Simulation summary

AsSbTe3 (space group C2/m), (100)-oriented surface | r2SCAN+rVV10 | surface energy 0.21 J/m²
AlGe3Sr2 (space group Pnma) | r2SCAN+rVV10 | elongation of the equilibrium shape 1.04 | flatness of the equilibrium shape 1.112 | share of the equilibrium shape on its main form of face 23 % | mean surface energy of the equilibrium shape 0.85 J/m² | formation energy of a 5 nm particle -0.427 eV per atom | sphericity of the equilibrium shape 0.96
GdHfGe (space group P4/nmm) | DFT (r2SCAN) | mean energy of a set of vacancies 2.21 eV
CdC4N2H14Br4 (space group P21/c) | r2SCAN+D4 | formation energy -0.44 eV per atom
Ca2CdN2 (space group I4/mmm) | DFT (r2SCAN) | density 4.28 g/cm³ | energy above competing phases 4 meV/atom | cohesive energy 3.65 eV/atom
L10 NiPt (space group P4/mmm) | DFT (r2SCAN) | formation energy -0.13 eV per atom; vs lab value: Pt0.5Ni0.5 (alloy, Fm-3m): formation enthalpy = -9.264 kJ/mol (298 K, solid solution, from solid Pt and Ni)
CuSn2Y3 (space group Pnma) | r2SCAN+rVV10 | shear modulus 44 GPa | Young's modulus 108 GPa
CaY2O4 (space group Fd-3m), (211) surface | DFT (r2SCAN) (remark: may be polar) | surface energy 1.49 J/m²